DFT-r2SCAN gives Zn<sub>2</sub>Rh<sub>2</sub>MgLi [P1, triclinic] an average distance d<sub>avg</sub> from Li to the 14 nearest atoms of 2.808 angstrom.